Simulation summary

Compound  Symmetry  Theory  Remark  Energy of mixing from Li2BeSn and Li2BeGe in the F-43m structure [meV/atom]
Li₈Be₄SnGe₃  P4̄3m  HSEsol  doubtful: it includes the strain energy of another functional's geometry  10.89